DFT (r2SCAN) predicts that Lu-doped InGaZnO4 (R3m, 11.1% of In sites substituted, 1.4×10²¹ cm⁻³) (crystalline, separate Ga and Zn layers, periodic dopants (q = 0), undoped r2SCAN cell, w/o SOC) (remark: the same calculation in HSE06 missed its lab check) has a computed change in the band gap on doping (between the host-like band edges) of 0.128 eV.

DFT (r2SCAN) gives Be-substituted GaAs (F-43m, Ga-site dopant fraction 6.25%, dopant concentration 1.4×10²¹ cm⁻³) (periodically doped with neutral impurities, r2SCAN cell parameters from before doping, excluding SOC) (remark: the same calculation in HSE06 missed its lab check) a computed change in the band gap on doping (between the host-like band edges) of 0.077 eV.

LAK on r²SCAN geometries predicts that monoclinic β-Ga2O3 (C2/m) with 1.67% of the Ga atoms replaced by Zr (6.3×10²⁰ cm⁻³) (r2SCAN cell dimensions of the dopant-free crystal, periodic neutral dopants on 6-coordinate sites with O ligands, spin-orbit effects excluded) (remark: the same calculation in HSE06 missed its lab check) has a computed change in the band gap on doping (between the host-like band edges) of 0.056 eV.

DFT (r2SCAN) predicts that hexagonal ZnO (P63mc) with Ga substituting for 2.78% of the Zn atoms (1.2×10²¹ cm⁻³) (periodically doped with neutral impurities, r2SCAN cell parameters from before doping, excluding SOC) (remark: the same calculation in HSE06 missed its lab check) has a computed change in the band gap on doping (between the host-like band edges) of -0.065 eV.

LAK on r²SCAN geometries predicts that Sn-doped 3C-SiC (F-43m) with 3.12% of the Si sites substituted (1.5×10²¹ cm⁻³) (periodically doped with neutral impurities, r2SCAN cell parameters from before doping, excluding SOC) (remark: the same calculation in HSE06 missed its lab check) has a computed change in the band gap on doping (between the host-like band edges) of -0.025 eV.

HSE06 on r²SCAN geometries predicts that Bi-doped Si (Fd-3m, 3.12 at.% substitutional Bi, 1.5×10²¹ cm⁻³) (periodically doped with neutral impurities, r2SCAN cell parameters from before doping, excluding SOC) (remark: this method missed its lab check) has a computed change in the band gap on doping (between the host-like band edges) of -0.167 eV.

DFT (r2SCAN) predicts that β-Ga2O3 (C2/m) with Ce on 4.17% of the Ga sites (1.6×10²¹ cm⁻³) (periodic array of neutral dopants, site beside 6 O, at the undoped r2SCAN lattice, site symmetry m, no spin-orbit coupling) (remark: the same calculation in HSE06 missed its lab check; dopant states pin the Fermi level, so the carrier count is an estimate) has a computed change in the band gap on doping (between the host-like band edges) of 0.185 eV.

DFT (r2SCAN) gives SiGe (F-43m) with Al replacing 1.56% of the Ge atoms (3.7×10²⁰ cm⁻³) (atomically ordered alloy, neutral dopants on a regular lattice, r2SCAN cell of the dopant-free crystal, SOC off) (remark: the same calculation in HSE06 missed its lab check) a computed change in the band gap on doping (between the host-like band edges) of -0.035 eV.

TASK on r²SCAN geometries predicts that crystalline Si3Ge (P-4m2) with 2.5×10²⁰ cm⁻³ of Bi impurities at 2.08% Ge-site occupancy (atomically ordered alloy, neutral dopants on a regular lattice, r2SCAN cell of the dopant-free crystal, SOC off) (remark: the same calculation in HSE06 missed its lab check) has a computed change in the band gap on doping (between the host-like band edges) of -0.105 eV.

DFT (r2SCAN) gives β-Ga2O3 (C2/m) with Sc on 4.17% of the Ga sites (1.6×10²¹ cm⁻³) (periodic array of neutral dopants, site beside 6 O, at the undoped r2SCAN lattice, site symmetry m, no spin-orbit coupling) (remark: the same calculation in HSE06 missed its lab check) a computed change in the band gap on doping (between the host-like band edges) of 0.159 eV.

LAK on r²SCAN geometries predicts that InGaZnO4 (R3m) with F on 1.56% of the O sites (7.7×10²⁰ cm⁻³) (crystal with Ga and Zn in separate layers, periodic array of neutral dopants, site beside 1 Ga and 3 Zn, at the undoped r2SCAN lattice, site symmetry 3m, no spin-orbit coupling) (remark: the same calculation in HSE06 missed its lab check; another form is close in energy, and other methods may prefer it) has a computed change in the band gap on doping (between the host-like band edges) of 0.010 eV.

TASK on r²SCAN geometries predicts that GaAs (F-43m) with Se replacing 1.56% of the As atoms (3.4×10²⁰ cm⁻³) (periodically doped with neutral impurities, r2SCAN cell parameters from before doping, excluding SOC) (remark: the same calculation in HSE06 missed its lab check) has a computed change in the band gap on doping (between the host-like band edges) of -0.036 eV.